Calculated properties

PBE+D3(BJ) run on GeSSe (P3m1) finished: lowest optical phonon at the zone centre (negative if imaginary) = 140.1 cm⁻¹
PBE run on CaHoCo2Si4 (Immm) finished: formation energy = -0.56 eV/atom